First-principles data

Q: What does HISS give for an N dangling bond (backed by three Ga) with S in place of the N near the interface of SiO2 on the polar faces of GaN (1.1 Å into the GaN from interface 2, the N face, (000-1), of GaN against SiO2) (remark: one site in one model; one charge is only metastable; the carrier is trapped on other atoms nearby; the same calculation in HSE06 missed its lab check)?
A: The trap energy E_T − E_V for the +2/+1 transition, with respect to the GaN valence band is -0.23 eV.